Formula	Functional	Remark	Segregation energy relative to the most stable site in bulk Rh (negative = favourable) [eV]
grain boundary diffusion of Li along the Σ5 (210)[001] symmetric tilt grain boundary in fcc Rh	RPBE	the same calculation in r2SCAN missed its lab check	-0.24